Ta3RhFe2Al3 (No. 189), in the Hf3RhFe2Al3 lattice
functional: DFT (r2SCAN)
B_0: 115 GPa

CuGa2S4 (No. 164), in the CrGa2S4 lattice
functional: rVV10
B_0: 41 GPa

ScTaZn4 (No. 186)
functional: DFT (r2SCAN)
B_0: 123 GPa

TiWInC (No. 186)
functional: SevenNet-0 (machine-learned potential)
B_0: 151 GPa